First-principles data

r²SCAN run on rhombohedral Ga1 Ni2 Rh1 Sc4 (#166), at the lattice parameters of Sc4RhPd2Ga finished: N(E) within ~0.2 eV of EF = 0.596 states/eV per atom